Computed values

We ran r2SCAN meta-GGA on He(i) migration in copper (Cu) (#225) (at the top of the highest barrier on the 3D diffusion pathway, 3 Cu neighboring He) and found that its lower He vibrational frequency ħω normal to the jump path in a rigid host lattice is 65 meV and its ħω of He (stiffer of two modes perpendicular to the path, fixed host) is 65 meV.